Within r²SCAN, a two-Si-coordinated N dangling bond with extra F near the interface of Si3N4 and the polar faces of Al0.25Ga0.75N (3.3 Å into the a-Si3N4 layer from interface 1 with the (0001) metal face of Al0.25Ga0.75N) (remark: one site in one model; the defect moves or rebonds away from this site; the site was built around H, so may be tight; a lower structure may be missing; the passivant doesn't stay bonded at the defect; not checked against measurements) is found to have an energy change upon passivation, with atoms supplied by or released as F2 molecules and the Fermi energy at the center of the Al0.25Ga0.75N bandgap (negative when exothermic) of -1.45 eV and a HF-based passivation reaction energy with 1/2 H2 by-product (negative if exothermic), Fermi energy at mid-gap of Al0.25Ga0.75N of 1.37 eV.